DFT results

Task: estimate the SevenNet-0 (machine-learned potential) result for LaSc3Co4Ge2Si2 [I4mm] (-3% biaxial strain in the (001) plane).
Answer: elastic strain energy 11.66 meV atom⁻¹ and average in-plane normal stress (+ tensile, − compressive) -3.669 GPa

Q: What does rev-vdW-DF2 give for trigonal NbMo3Se7Te [P3m1] (+1% biaxial strain in the (0001) plane)?
A: The elastic strain energy is 2.408 meV atom⁻¹ and the average in-plane normal stress (+ tensile, − compressive) is 1.909 GPa.

Task: estimate the MACE-MPA-0 (machine-learned potential) result for cubic KTaO3 (-0.5% biaxial strain in the (110) plane).
Answer: elastic strain energy 0.729 meV atom⁻¹ and average in-plane normal stress (+ tensile, − compressive) -1.796 GPa

Task: estimate the PBEsol result for delafossite CuInO2 (+1.12% shear strain between [0001] and [11-20]).
Answer: elastic strain energy 0.096 meV atom⁻¹ and τ_shear 0.202 GPa

Q: What does r2SCAN+D3(BJ) give for monoclinic Bi2Sb2SeTe5 [Cm] (+4.5% shear strain between [100] and [010])?
A: The elastic strain energy is 5.735 meV atom⁻¹ and the τ_shear is 1.244 GPa.

Q: What does PET-OMat-S (machine-learned potential) give for TiP-type HfAs [P63/mmc] (+2% biaxial strain in the (0001) plane)?
A: The elastic strain energy is 7.623 meV atom⁻¹ and the average in-plane normal stress (+ tensile, − compressive) is 3.020 GPa.

Task: estimate the r2SCAN result for orthorhombic NbW5Mo [Fmm2] (+2% biaxial strain in the (010) plane) (remark: doubtful).
Answer: elastic strain energy 19.10 meV atom⁻¹

Q: What does PET-MAD-S 1.6 (machine-learned potential) give for rhombohedral Zn3Ga2Se6 [R3] (+2% biaxial strain in the (10-10) plane, other dimensions held)?
A: The elastic strain energy is 6.239 meV atom⁻¹ and the average in-plane normal stress (+ tensile, − compressive) is 2.003 GPa.

Q: What does PET-OMAD-S (machine-learned potential) give for rhombohedral In3Ga4P6As [R3m] (+3% biaxial strain in the (0001) plane, other dimensions held)?
A: The elastic strain energy is 19.63 meV atom⁻¹ and the average in-plane normal stress (+ tensile, − compressive) is 4.345 GPa.

Task: estimate the r2SCAN+D3(BJ) result for C4H6AuF6N2P [Pa-3] (-2% uniaxial strain along [110]) (remark: doubtful: the cell may not be fully relaxed).
Answer: elastic strain energy 0.184 meV atom⁻¹

Task: estimate the PET-OMat-S (machine-learned potential) result for A-type Gd2O3 (+1.8% shear strain between [11-20] and [1-100]).
Answer: elastic strain energy 0.597 meV atom⁻¹ and τ_shear 0.764 GPa

Task: estimate the PBEsol result for tetragonal Li2MgSiS4 [I-4] (-2% biaxial strain in the (001) plane).
Answer: elastic strain energy 2.039 meV atom⁻¹ and average in-plane normal stress (+ tensile, − compressive) -0.801 GPa